{"formula": "Mg2AgAl3", "sg": "R-3m, rhombohedral", "xc": "DFT-r2SCAN", "G [GPa]": 27.5, "tensile modulus [GPa]": 73.3, "Poisson's ratio ν": 0.33, "mass per unit volume [g/cm^3]": 3.61, "bulk modulus [GPa]": 73.5, "A^U": 0.25}